Bi2Sr6PN (P21/c, No. 14) by HSE06 -> calculated energy band gap 1.06 eV
Ga2SiO4F2 (Pnma) by r2SCAN -> energy separation between the two highest valence bands 0.00 eV
GaAu8Ag4 (Pmm2, No. 25) by r2SCAN -> R(450 nm) 53 %, R(550 nm) 84 %, R(633 nm) 88 %, R(650 nm) 88 %
AgPd7Se2 (I4/mmm, No. 139) by r2SCAN -> color coordinate L* 81, a* (CIELAB colour) 0.00, CIELAB yellow-blue coordinate b* 3, CIE 1976 a,b chroma 3
CuBaSb (P63/mmc, No. 194) by r²SCAN+rVV10 -> real part of the dielectric function at 633 nm 13, ε″(633 nm) 21
RhCrAsO6 (P-31c, No. 163) by r²SCAN+U -> per-atom electron population of the occupied Cr(3d) states 4.0, normalized first moment of the occupied Cr 3d projected density of states about EF -2.85 eV, per-atom electron population of the occupied Rh(4d) states 7.1, normalized first moment of the occupied Rh 4d projected density of states about EF -2.92 eV, per-atom electron population of the occupied As(4s) states 0.7, normalized first moment of the occupied As 4s projected density of states about EF -10.42 eV
MgLuRbS3 (Cmcm, No. 63) by r²SCAN+rVV10 -> per-atom electron population of the occupied Rb(4p) states 6.0, centre of gravity of the occupied Rb 4p states with respect to the top of the valence band -9.96 eV, per-atom electron population of the occupied Lu(5d) states 1.9, per-atom electron population of the occupied Lu(4f) states 14, centre of gravity of the occupied Lu 4f states with respect to the top of the valence band -3.57 eV, per-atom electron population of the occupied S(3p) states 5.1
VZrP (Pnma, No. 62) by r2SCAN -> elastic modulus c11 331 GPa, elastic modulus c12 155 GPa, elastic modulus c13 90.0 GPa, elastic modulus c22 281 GPa, elastic modulus c23 116 GPa, elastic modulus c33 337 GPa
monoclinic VInO4 (C2/m, No. 12) by r2SCAN -> linear pressure coefficient of Eg 9.1 meV/GPa, calculated hydrostatic deformation potential of the gap (dE_g/dlnV) -1.19 eV, calculated volume deformation potential of the minimum direct band gap -2.33 eV, bulk modulus B 132 GPa [observed: VInO4 (CrVO4-type, Cmcm): bulk modulus 69 GPa; VInO4 (phase II): pressure slope of the gap 13.5 meV/GPa (optical absorption)]
Cu2Pt3Fe2 (Cmmm, No. 65) by r2SCAN -> average Bader volume of Fe 10.3 Å^3, average Bader volume of Pt 17.6 Å^3, average Bader volume of Cu 10.6 Å^3
Ga2Zn2Pd2Mg (R-3m, No. 166) by r2SCAN -> hyperbolic spectral bandwidth Δ(ħω) 0.10 eV, absorptive part ε2 of the interband dielectric function averaged from 800 to 2500 nm 20
V2KRbCs2O7 (C2/m, No. 12) by r2SCAN -> minimum vanadium–oxygen bond distance d_min 1.69 Å, minimum rubidium–oxygen bond distance d_min 2.79 Å, minimum potassium–oxygen bond distance d_min 2.83 Å, minimum cesium–oxygen bond distance d_min 2.97 Å
Ga3ZnMg2 (Fmmm, No. 69) by r2SCAN -> atomic volume 17.9 Å³/atom
VMgY2O6 (C2/m, No. 12) by HSE06 -> highest V on-site moment magnitude within atom-centered spheres 0.78 μ_B
NbVF6 (Fm-3m) by r²SCAN+U -> energy above hull (E_hull) 11 meV per atom, mass per unit volume 3.26 g/cc
Ba2Np3S8 (C2/m) by r²SCAN+rVV10 -> atomic volume 30.4 Å³/atom
Pt2LaSr (P21/m, No. 11) by r2SCAN -> bulk modulus 70 GPa
AgIrNa2H6 (P-3m1, No. 164) by HSE06 -> calculated Eg^dir 3.56 eV, calculated band-gap energy (incl. SOC) 3.10 eV, calculated smallest direct gap including spin–orbit coupling (SOC) 3.58 eV
FeRaLiF6 (P312, No. 149) by r²SCAN+U shifted to the HSE06 gap -> real part of the refractive index at 589 nm with the electric field perpendicular to c 1.50, refractive index at 589 nm for light polarized along c 1.51
FeSrN2 (P-1, No. 2) by r2SCAN -> elastic modulus c44 29.6 GPa, elastic modulus c55 34.0 GPa, elastic modulus c66 13.5 GPa, elastic modulus c14 9.4 GPa, elastic modulus c15 -3.0 GPa, elastic modulus c16 -24.1 GPa
RbBiBe2F8 (R32) by r²SCAN shifted to the HSE06 gap + SOC -> real part of the refractive index at 589 nm with the electric field perpendicular to c 1.52, refractive index at 589 nm for light polarized along c 1.53
RaSi2P2 (P42mc, No. 105) by r2SCAN -> Bader partial charge averaged over Ra sites 1.43 e, Bader partial charge averaged over Si sites 0.97 e, Bader partial charge averaged over P sites -1.69 e
TiNa3F8 (Cmcm, No. 63) by r2SCAN -> energy separation to the next valence band of the same spin 0.00 eV
Pb7Br2F12 (P-6) by r2SCAN -> electron DOS effective mass 2.9 m_e, conduction-band effective DOS at room temperature 1.2e+20 per cm³, energy separation to the next conduction band 0.03 eV, hole eff. mass 6.2 m_e, density of states effective mass of holes 6.7 m_e, 300 K effective density of valence-band states NV 4.4e+20 per cm³